optB88-vdW gives an indium-for-cobalt substitution in Co2AlSi2 (space group P-3m1) (1 in 12) a density of electronic states g(E) within roughly 0.4 eV on either side of the Fermi level of 0.262 states/eV per atom.

DFT-LDA gives Ca substituting for Sr in Sr3Ni4Sb4 (space group I-42m) (1 in 9) a density of electronic states g(E) within roughly 0.4 eV on either side of the Fermi level of 0.665 states/eV per atom.

DFT-LDA predicts that CsCl-type CoSi (space group Pm-3m) has a density of electronic states g(E) within roughly 0.4 eV on either side of the Fermi level of 0.691 states/eV per atom, a spin polarisation near the Fermi level of -37.37 % and a maximum site-projected spin moment of 0.515 μ_B.

HSE gives a neutral missing strontium atom in SrCaNi4Sn2 (space group P-6m2) (32-atom cell) a density of electronic states g(E) within roughly 0.4 eV on either side of the Fermi level of 0.482 states/eV per atom.

GGA-PBEsol predicts that Hf2TiRu (space group P4/mmm) has a density of electronic states g(E) within roughly 0.4 eV on either side of the Fermi level of 1.151 states/eV per atom.

r²SCAN gives an iridium-for-cobalt substitution in TlCoF6 (space group R-3) (1 in 4) (remark: doubtful: the cells may differ in a second way, such as a distortion that only some of them made, so their differences needn't come from the stated change) a density of electronic states g(E) within roughly 0.4 eV on either side of the Fermi level of 0.189 states/eV per atom and a spin polarisation near the Fermi level of -98.16 %.

HSE predicts that CoZnO2 (space group Pc) has a density of electronic states g(E) within roughly 0.4 eV on either side of the Fermi level of 0.000 states/eV per atom and a maximum site-projected spin moment of 2.437 μ_B.

vdW-DF3-opt1 gives a neutral missing hafnium atom in Hf2TiNi4Si4 (space group Immm) (33-atom cell) a density of electronic states g(E) within roughly 0.4 eV on either side of the Fermi level of 0.540 states/eV per atom.

r²SCAN gives neutral antisite tin on the iridium sublattice in Sc3Ir2CoSn3 (space group P-62m) (27-atom cell) (remark: doubtful) a density of electronic states g(E) within roughly 0.4 eV on either side of the Fermi level of 0.251 states/eV per atom.

OFR2 gives a neutral Au vacancy (site 1 of 3) in PtAu3 (space group Pmm2) (32-atom cell) a density of electronic states g(E) within roughly 0.4 eV on either side of the Fermi level of 0.455 states/eV per atom.

HSE gives Ga substituting for Zn (12-fold site) in Mg7YZn5 (space group C2) (1 in 10) a density of electronic states g(E) within roughly 0.4 eV on either side of the Fermi level of 0.261 states/eV per atom.

rMS-RPBEl predicts that Zr5ZnSn3 (space group P63/mcm) has a density of electronic states g(E) within roughly 0.4 eV on either side of the Fermi level of 0.714 states/eV per atom.

r2SCAN+rVV10 predicts that Zr3Co2Ga4 (space group P-6) has a density of electronic states g(E) within roughly 0.4 eV on either side of the Fermi level of 0.503 states/eV per atom.

GGA-PBEsol predicts that TaNb11 (space group Immm) has a density of electronic states g(E) within roughly 0.4 eV on either side of the Fermi level of 1.398 states/eV per atom.

mBEEF gives an indium-for-tin substitution (site 2 of 2) in ZrNbSn2S8 (space group Pm) (1 in 8) a density of electronic states g(E) within roughly 0.4 eV on either side of the Fermi level of 0.193 states/eV per atom.

GGA-PBEsol predicts that a gold-for-silver substitution in LuAgSn (space group P-62m) (11.1% Au) has a density of electronic states g(E) within roughly 0.4 eV on either side of the Fermi level of 0.195 states/eV per atom.

GGA-PBEsol gives a neutral Te vacancy in a sheet of Ti2SiAsTe2 (24-atom cell) a density of electronic states g(E) within roughly 0.4 eV on either side of the Fermi level of 0.481 states/eV per atom.

r2SCAN+rVV10 gives Sn3Ge4 (space group P1) a density of electronic states g(E) within roughly 0.4 eV on either side of the Fermi level of 0.079 states/eV per atom.

r2SCAN+rVV10 predicts that W2MoReS8 (space group Imm2) has a density of electronic states g(E) within roughly 0.4 eV on either side of the Fermi level of 0.232 states/eV per atom.

HSE predicts that a barium-for-hafnium substitution (12-fold site) in Hf5Te4 (space group I4/m) (1 in 15) has a density of electronic states g(E) within roughly 0.4 eV on either side of the Fermi level of 0.458 states/eV per atom.

HSE gives BaPtZn (space group P63/mmc) a density of electronic states g(E) within roughly 0.4 eV on either side of the Fermi level of 0.358 states/eV per atom.

HSE gives ScAsTe (space group P4/nmm) a density of electronic states g(E) within roughly 0.4 eV on either side of the Fermi level of 0.255 states/eV per atom.

rMS-RPBEl predicts that HfRuNiZn (space group Pmmm) has a density of electronic states g(E) within roughly 0.4 eV on either side of the Fermi level of 0.252 states/eV per atom.

WC predicts that Ta4Se3S3 (space group Pm) has a density of electronic states g(E) within roughly 0.4 eV on either side of the Fermi level of 0.418 states/eV per atom.